Formula & Space group & Theory & Result \\
\hline
LaMgO$_{6}$SrTa & Pc & r2SCAN meta-GGA & r.m.s. amplitude of vibration of strontium parallel to the a axis at 298 K 0.079 angstrom; Sr rms displacement from equilibrium along b, ⟨u_b²⟩^(1/2), at 298 K 0.084 angstrom; 298 K rms displacement ⟨u_c²⟩^(1/2) of strontium atoms 0.078 angstrom; r.m.s. amplitude of vibration of lanthanum parallel to the a axis at 298 K 0.076 angstrom; La rms displacement from equilibrium along b, ⟨u_b²⟩^(1/2), at 298 K 0.080 angstrom; 298 K rms displacement ⟨u_c²⟩^(1/2) of lanthanum atoms 0.075 angstrom \\
Sr$_{2}$YTaO$_{6}$ (strontium yttrium tantalum oxide) & P2$_{1}$/c & r2SCAN meta-GGA & r.m.s. amplitude of vibration of tantalum parallel to the a axis at 298 K 0.056 angstrom; Ta rms displacement from equilibrium along b, ⟨u_b²⟩^(1/2), at 298 K 0.056 angstrom; 298 K rms displacement ⟨u_c²⟩^(1/2) of tantalum atoms 0.055 angstrom; r.m.s. amplitude of vibration of oxygen parallel to the a axis at 298 K 0.088 angstrom; O rms displacement from equilibrium along b, ⟨u_b²⟩^(1/2), at 298 K 0.092 angstrom; 298 K rms displacement ⟨u_c²⟩^(1/2) of oxygen atoms 0.091 angstrom \\
stannite Cu$_{2}$S$_{4}$SnZn & - & r2SCAN meta-GGA & 298 K rms displacement ⟨u_c²⟩^(1/2) of sulfur atoms 0.092 angstrom; √⟨u_⊥c²⟩ of S at 298 K 0.096 angstrom \\
LaAgMgTe$_{3}$ (lanthanum silver magnesium telluride) & P2$_{1}$/m & r²SCAN+rVV10 & r.m.s. amplitude of vibration of silver parallel to the a axis at 298 K 0.156 angstrom; Ag rms displacement from equilibrium along b, ⟨u_b²⟩^(1/2), at 298 K 0.128 angstrom; 298 K rms displacement ⟨u_c²⟩^(1/2) of silver atoms 0.120 angstrom; r.m.s. amplitude of vibration of lanthanum parallel to the a axis at 298 K 0.111 angstrom; La rms displacement from equilibrium along b, ⟨u_b²⟩^(1/2), at 298 K 0.089 angstrom; 298 K rms displacement ⟨u_c²⟩^(1/2) of lanthanum atoms 0.103 angstrom \\
PSbSr$_{2}$Zn & P2$_{1}$/m & r²SCAN+rVV10 & r.m.s. amplitude of vibration of strontium parallel to the a axis at 298 K 0.129 angstrom; Sr rms displacement from equilibrium along b, ⟨u_b²⟩^(1/2), at 298 K 0.102 angstrom; 298 K rms displacement ⟨u_c²⟩^(1/2) of strontium atoms 0.108 angstrom; r.m.s. amplitude of vibration of zinc parallel to the a axis at 298 K 0.108 angstrom; Zn rms displacement from equilibrium along b, ⟨u_b²⟩^(1/2), at 298 K 0.114 angstrom; 298 K rms displacement ⟨u_c²⟩^(1/2) of zinc atoms 0.127 angstrom \\
BBaBiO$_{4}$ & P2$_{1}$/m & r2SCAN meta-GGA & r.m.s. amplitude of vibration of boron parallel to the a axis at 298 K 0.102 angstrom; B rms displacement from equilibrium along b, ⟨u_b²⟩^(1/2), at 298 K 0.082 angstrom; 298 K rms displacement ⟨u_c²⟩^(1/2) of boron atoms 0.102 angstrom; r.m.s. amplitude of vibration of oxygen parallel to the a axis at 298 K 0.111 angstrom; O rms displacement from equilibrium along b, ⟨u_b²⟩^(1/2), at 298 K 0.102 angstrom; 298 K rms displacement ⟨u_c²⟩^(1/2) of oxygen atoms 0.108 angstrom \\
Li$_{4}$FeN$_{2}$ (lithium iron nitride) & P$\bar{1}$ & r2SCAN meta-GGA & r.m.s. amplitude of vibration of lithium parallel to the a axis at 298 K 0.137 angstrom; Li rms displacement from equilibrium along b, ⟨u_b²⟩^(1/2), at 298 K 0.125 angstrom; 298 K rms displacement ⟨u_c²⟩^(1/2) of lithium atoms 0.115 angstrom; r.m.s. amplitude of vibration of iron parallel to the a axis at 298 K 0.099 angstrom; Fe rms displacement from equilibrium along b, ⟨u_b²⟩^(1/2), at 298 K 0.104 angstrom; 298 K rms displacement ⟨u_c²⟩^(1/2) of iron atoms 0.082 angstrom \\
Na$_{2}$CeS$_{3}$ (sodium cerium sulfide) & C2/m & r2SCAN meta-GGA & r.m.s. amplitude of vibration of sodium parallel to the a axis at 298 K 0.147 angstrom; Na rms displacement from equilibrium along b, ⟨u_b²⟩^(1/2), at 298 K 0.141 angstrom; 298 K rms displacement ⟨u_c²⟩^(1/2) of sodium atoms 0.142 angstrom; r.m.s. amplitude of vibration of cerium parallel to the a axis at 298 K 0.086 angstrom; Ce rms displacement from equilibrium along b, ⟨u_b²⟩^(1/2), at 298 K 0.085 angstrom; 298 K rms displacement ⟨u_c²⟩^(1/2) of cerium atoms 0.099 angstrom \\
Sr$_{4}$FeRuO$_{8}$ (strontium iron ruthenium oxide) & Cmmm & r²SCAN+U & r.m.s. amplitude of vibration of ruthenium parallel to the a axis at 298 K 0.051 angstrom; Ru rms displacement from equilibrium along b, ⟨u_b²⟩^(1/2), at 298 K 0.060 angstrom; 298 K rms displacement ⟨u_c²⟩^(1/2) of ruthenium atoms 0.051 angstrom; r.m.s. amplitude of vibration of oxygen parallel to the a axis at 298 K 0.094 angstrom; O rms displacement from equilibrium along b, ⟨u_b²⟩^(1/2), at 298 K 0.088 angstrom; 298 K rms displacement ⟨u_c²⟩^(1/2) of oxygen atoms 0.095 angstrom \\
CuAuIn$_{2}$Te$_{4}$ (copper gold indium telluride) & I$\bar{4}$ & r²SCAN+rVV10 & 298 K rms displacement ⟨u_c²⟩^(1/2) of tellurium atoms 0.125 angstrom; √⟨u_⊥c²⟩ of Te at 298 K 0.121 angstrom \\
CaMn$_{3}$O$_{13}$P$_{3}$ & P2$_{1}$/m & r²SCAN+U & r.m.s. amplitude of vibration of calcium parallel to the a axis at 298 K 0.130 angstrom; Ca rms displacement from equilibrium along b, ⟨u_b²⟩^(1/2), at 298 K 0.092 angstrom; 298 K rms displacement ⟨u_c²⟩^(1/2) of calcium atoms 0.090 angstrom; r.m.s. amplitude of vibration of manganese parallel to the a axis at 298 K 0.112 angstrom; Mn rms displacement from equilibrium along b, ⟨u_b²⟩^(1/2), at 298 K 0.063 angstrom; 298 K rms displacement ⟨u_c²⟩^(1/2) of manganese atoms 0.089 angstrom \\
BaGe2F6 & C2/c & r2SCAN meta-GGA & r.m.s. amplitude of vibration of fluorine parallel to the a axis at 298 K 0.164 angstrom; F rms displacement from equilibrium along b, ⟨u_b²⟩^(1/2), at 298 K 0.184 angstrom; 298 K rms displacement ⟨u_c²⟩^(1/2) of fluorine atoms 0.174 angstrom \\
intermetallic LaMn$_{4}$Al$_{8}$ & I4/mmm & r2SCAN meta-GGA & 298 K rms displacement ⟨u_c²⟩^(1/2) of lanthanum atoms 0.074 angstrom; √⟨u_⊥c²⟩ of La at 298 K 0.068 angstrom; 298 K rms displacement ⟨u_c²⟩^(1/2) of manganese atoms 0.071 angstrom; √⟨u_⊥c²⟩ of Mn at 298 K 0.068 angstrom; 298 K rms displacement ⟨u_c²⟩^(1/2) of aluminum atoms 0.085 angstrom; √⟨u_⊥c²⟩ of Al at 298 K 0.079 angstrom \\
La$_{3}$CoGaS$_{7}$ (lanthanum cobalt gallium sulfide) & P6$_{3}$ & r2SCAN meta-GGA & 298 K rms displacement ⟨u_c²⟩^(1/2) of lanthanum atoms 0.105 angstrom; √⟨u_⊥c²⟩ of La at 298 K 0.090 angstrom; 298 K rms displacement ⟨u_c²⟩^(1/2) of cobalt atoms 0.105 angstrom; √⟨u_⊥c²⟩ of Co at 298 K 0.103 angstrom; 298 K rms displacement ⟨u_c²⟩^(1/2) of gallium atoms 0.082 angstrom; √⟨u_⊥c²⟩ of Ga at 298 K 0.099 angstrom \\
K$_{2}$CoS$_{2}$ (potassium cobalt sulfide) & Ibam & r²SCAN+rVV10 & r.m.s. amplitude of vibration of sulfur parallel to the a axis at 298 K 0.138 angstrom; S rms displacement from equilibrium along b, ⟨u_b²⟩^(1/2), at 298 K 0.131 angstrom; 298 K rms displacement ⟨u_c²⟩^(1/2) of sulfur atoms 0.116 angstrom \\
Bi2WO4(TeO3)2 & C2/c & r²SCAN+rVV10 & r.m.s. amplitude of vibration of tellurium parallel to the a axis at 298 K 0.078 angstrom; Te rms displacement from equilibrium along b, ⟨u_b²⟩^(1/2), at 298 K 0.082 angstrom; 298 K rms displacement ⟨u_c²⟩^(1/2) of tellurium atoms 0.078 angstrom; r.m.s. amplitude of vibration of oxygen parallel to the a axis at 298 K 0.108 angstrom; O rms displacement from equilibrium along b, ⟨u_b²⟩^(1/2), at 298 K 0.102 angstrom; 298 K rms displacement ⟨u_c²⟩^(1/2) of oxygen atoms 0.104 angstrom \\